Calculated properties

Compound, Space group, System, Functional, Result
Hf₃N₂O₃, "Cmc2₁, orthorhombic", "neutral v_{N} (3-fold site), 32-atom cell", r²SCAN+D3(BJ)-ATM, total magnetic moment per cell 1 μ_B; highest spin magnetic moment among all atomic sites 0.083 μ_B
CsCl-type ruthenium aluminide, -, "Hf_{Al}, 1 in 16", vdW-DF3-opt2, DOS within ~0.4 eV of EF 0.767 states/eV per atom
IrScLiSb, "F-43m, cubic", -, r2SCAN meta-GGA, atomic volume 17 Å³/atom
SrCa2N2, P-3m1, "(11-20) surface, 5.9 Å film", r2SCAN meta-GGA, CBM depth below vacuum 2.2 eV